DFT results

[rev-vdW-DF2] α-PbO, +1.5% uniaxial strain parallel to [001] (remark: without LO-TO splitting): ω_max(Γ) = 398 cm^-1